DFT results

Calculations on the Al adatom on Au-terminated fluorite AuAl2(100) (ideal bulk truncation, energetically most favorable termination) with RPBE (remark: the same calculation in r2SCAN missed its lab check on pure metals' adatoms; its lowest form is 2 × Al vacancy plus 3 × Al adatom; may not be converged with the cell's size; this ideal face wouldn't be stable in equilibrium) yield a migration energy barrier of 0.67 eV and a saddle-point energy relative to the unreconstructed defect of 0.13 eV.